Calculated properties

1. pristine Cu(111) surface, reaction BH3 → BH2* + H* (dissociative adsorption), lateral cell area of 0.88 nm²: r2SCAN+rVV10 QTAIM (Bader) charge of the reacting Cu atom at the transition state 0.06 e, QTAIM (Bader) charge of the reacting B atom at the transition state 0.99 e, QTAIM (Bader) charge of the reacting H atom at the transition state -0.25 e
2. Al₂O₃-covered Al₀.₂₅Ga₀.₇₅N(0001), Al atom (bonded to 5 O at 1.77 to 2.25 Å; 3.3 Å from the defect's centre; 1.9 Å into the amorphous Al2O3 from the interface at the Ga face (0001) of Al0.25Ga0.75N) at interstitial H (charge +1; 0.7 Å into the amorphous Al2O3 from the interface at the Ga face (0001) of Al0.25Ga0.75N) in a stack: HSE06 ΔSCF (remark: atoms' shifts narrowly missed their lab check; one small model of the interface; the glass has partly ordered; a bond of the stack has broken; the frozen core made Al's shifts 12% off in test molecules; includes this model's interface dipole) Al 2p XPS peak shift towards higher binding energy from the mean peak position inside defect-free Al₀.₂₅Ga₀.₇₅N 1.36 eV
3. clean (001) surface of monoclinic ZrO₂, ordered monolayer of the sulfonic acid C6H6O3S (R-SO3H → RSO3* + H*, R = phenyl, H* on a surface anion), areal density 3.73 nm⁻², 1-molecule supercell: rev-vdW-DF2 (remark: this kind of calculation missed its lab check; such changes were mostly too negative; the surface may rebuild to a lower form; includes a rearrangement of the surface) work function shift ΔΦ on coating (vacuum-level step, excluding band bending) -2.06 eV
4. hexagonal GaN, Al_Ga-Nᵢ associate, charge +3, C3v symmetry, local vibrational mode: the highest of 6, mainly a stretch of N-N: HSE06 at r2SCAN's lattice harmonic vibrational frequency (72-site supercell, single k-point) 2354 cm-1
5. corundum (Al₂O₃), Hf_Al-Hᵢ associate, μ_tot(q = +2) = 0 μB, μ_tot(q = +1) = 1 μB, q = +1 in a metastable atomic configuration: r2SCAN (remark: one charge is never the lowest (negative U); the pair isn't bound at some charges; such energies were too low in their lab check) vertical optical ionization energy, electron to the conduction band, initial charge state +1 2.38 eV, vertical emission energy for radiative hole capture at charge state +1 4.77 eV
6. bare Ni(111) surface, N atom (in C6H18N3Ti; bonded to 2 C and Ti, and to Ni of the surface) of the adsorbed product of the step Ti(NMe2)4 → Ti(NMe2)3* + NMe2*, areal coverage of 1.20 per square nanometer: r2SCAN+rVV10 (remark: the product may have lower forms) bonded N–C distance 1.46 Å, bonded N–Ti distance 2.03 Å, adsorbate–substrate bond distance d(N–Ni) 2.05 Å, perpendicular height above the outermost heavy atom of the adsorbate-free substrate 2.3 Å
7. galena (PbS), point defect Moᵢ: r2SCAN+rVV10 with HSE06 band edges (remark: a lower state may be missing; a further charge may be stable; this method missed its lab check) maximum stable charge state 4 e, lowest stable charge state 0.00 e
8. pristine Ag(111), band of the antisymmetric C-H stretch of CH3 bonded to N (4 modes per cell) at the reacting site after the step SiMe3(NMe2) → SiMe3* + NMe2*, A_cell = 1.2 nm²: PBEsol (remark: not checked against measurements; the product may have lower forms) IIR per cell (E ⊥ surface) 52 km/mol
9. NiAl (Pm-3m), randomly placed Ta atoms on Al sites, 2.8 per 100 lattice sites, or 6% of the Al sites, begun with parallel moments: r2SCAN on PBEsol geometries (remark: this functional tends to overestimate metals' moments) density of states at the Fermi level 0.38 states/(eV atom)
10. wz-Al₀.₆₇Sc₀.₃₃N:Zn,Si with 8.33% Zn and 8.33% Si as percentages of all cation sites, cell relaxed to zero stress, single Al₂₄Sc₁₆Si₄Zn₄N₄₈ SQS, all units switched together via the layered hexagonal phase: HSE06 on r2SCAN+rVV10 geometries (remark: not checked against measurements) polarisation switching barrier 115.0 meV per formula unit
11. a-In-Ga-O (cation ratio In:Ga = 1:5), O atom (bonded to 1 In and 2 Ga at 1.82 to 2.11 Å), undefected host, quenched structure no. 7: LAK on r2SCAN geometries (remark: such values missed their lab check; a learned potential made the glass) ¹⁷O QCC (C_Q) 5.65 MHz
12. ferroelectric orthorhombic HfO₂, Y_Hf-Hᵢ associate, charge -2, C1 symmetry, local vibrational mode: the 2nd highest of 3: r2SCAN KE(defect H)/KE(mode) 0.95
13. polar orthorhombic Hf₀.₅Zr₀.₅O₂ (space group Pca2₁), lattice-matched to the polar phase's (101) plane under -1% biaxial strain, own minimum-energy orientation, cation disorder from a single Hf₁₆Zr₁₆O₆₄ SQS: HSE06 on r2SCAN+rVV10 geometries (remark: not checked against measurements) total energy difference with respect to the Pca2_1 ferroelectric film 0.0 meV per formula unit
14. amorphous InGaZnO₄ generated with a cooling rate of 270 K/ps, O atom (bonded to 2 Ga and 1 Zn; 3.15 Å from the defect) at an O vacancy with one H 3.5 Å away (charge -1; as H on metal; the missing O was bonded to 1 In and 3 Zn; the metals nearest to the vacant site are In at 1.6 Å, In at 1.8 Å, Zn at 2.0 Å, Zn at 3.6 Å and In at 3.9 Å): r2SCAN (remark: such values missed their lab check; a learned potential made the glass; metals trap two of the electrons, and in HSE06 such forms are almost never as stable as charge +1; includes a lasting rearrangement of the glass) ¹⁷O QCC (C_Q) 5.60 MHz, η (EFG) 0.63
15. β-Si3N4(0001) with 6.0 NH2 and 6.0 NH per nm², band of the Si-N stretch of NH2 bonded to Si (mixed with the motion of the slab's own bonds; 4 modes per cell) at the reacting site before the step N-H* + HfCl4 → N-HfCl3* + HCl, 1.5 nm² cell: r2SCAN+rVV10 (remark: not checked against measurements) IIR per cell (E ⊥ surface) 88 km/mol
16. the reaction CH2* → CH* + H* on Al/Ru-terminated RuAl(110): optB88-vdW//rev-vdW-DF2 (remark: not checked against measurements) reaction energy with each species adsorbed separately -0.60 eV
17. the gas-phase protolysis SiF2I2 + HI → SiFI3 + HF: ωB97X-D3(BJ) length of the reacting Si–F bond in the first reactant 1.58 Å, Si–F Mayer bond order in the first reactant (reacting bond) 1.19, Hirshfeld stockholder charge of the first reactant's silicon atom 0.39 e, reacting H-I bond distance in reactant 2 1.61 Å, BO_Mayer(H–I) of the reacting bond in reactant 2 0.99
18. H/Ge(110) at a coverage of one H on every top-layer Ge atom, etch step F2(g) → F (on the site's neighbour Ge) + F (on the site's own Ge), with the surface's Ge-Ge (the named bond) parted (the first reaction of F2 near the Ge-Ge chain bond of (*Ge)(*GeH)2GeF), 1.36 nm² slab model: rev-vdW-DF2//r2SCAN+rVV10 (remark: not checked against measurements) ΔE (separated reactants → product) -5.37 eV
19. aqueous oxidation of the Si-H bond of Si(SiH₃)₂(OH)-H (a cluster model of silicon) by H₂O₂ with HF, nonconcerted oxidation, 3 additional explicit H₂O, 1 M preformed etchant complex: LC-ωPBE-D3(BJ)/SMD//B3LYP-D4 (remark: this method missed its lab check) G(reactant complex) − G(separated reactants) at 25 °C 14.9 kJ mol⁻¹, Gibbs free energy of the intermediate (adduct) relative to the separated reactants at 25 °C 65.7 kJ mol⁻¹, second-transition-state Gibbs free energy relative to the reactant asymptote, H-O forms, Si-H breaks, O-O breaks and 3 H transfers, 25 °C 127.0 kJ mol⁻¹, Gibbs free energy change from the separated reactants to the product complex at 25 °C -424.6 kJ mol⁻¹
20. surface reaction SiH₂I₂* → SiH₂I* + I* over PtSi(011), Si-terminated, axes b < a < c, with a preadsorbed F density of 5.1 per nm², lateral cell area: 1.58 nm²: RPBE//rev-vdW-DF2 (remark: not checked against measurements; it may split as it lands) reaction energy with each species adsorbed separately 0.88 eV
21. gaseous MnCl(CO)4, name: tetracarbonylchloromanganese: binary-encounter-Bethe (BEB) theory on G0W0 levels//ωB97X-D3(BJ) (remark: not checked against measurements) electron-impact TICS at 70 eV 18.4 Å², electron-impact TICS at 100 eV 18.7 Å², electron-impact TICS at 200 eV 16.1 Å², electron-impact TICS at 500 eV 10.1 Å², electron-impact TICS at 1000 eV 6.30 Å²
22. a bilayer of ZrSSe (S-Zr-Se from the bottom) on ZrSe2 in AbC BaC stacking, sites lettered from the bottom, anions in capitals, strained to a common lattice: HSE06 on r2SCAN+rVV10 geometries (remark: not checked against measurements) absolute Γ-point VBM position (referenced to the vacuum above) -6.200 eV, contribution of layer 1 from the bottom to the valence band maximum 99 %, contribution of layer 2 from the bottom to the valence band maximum 1 %, CBM energy at the M point referenced to the top-surface vacuum level -5.118 eV, layer 1 character of the conduction-band minimum (bottom layer = 1) 100 %, layer 2 character of the conduction-band minimum (bottom layer = 1) 0.00 %
23. bare Mo(110) surface, intact adsorbed NiCp2, areal coverage of 0.89 per square nanometer: r2SCAN on r2SCAN+rVV10 geometries (remark: partly dissociated, with a bond stretched by over 18%; at best metastable, as a reacted form is lower) surface work function in the presence of the adsorbate 3.51 eV
24. nitrogen substituting for oxygen in amorphous indium gallium zinc oxide (In:Ga:Zn = 1:4:1), at an O site with original Ga–O bond lengths of 1.85, 1.91 and 2.01 Å: HISS (remark: a learned potential made the glass; not checked against measurements, and a related check on crystals missed; one site in one model; includes a lasting rearrangement of the glass) (1+/1-) defect level below the bottom of the conduction band 1.12 eV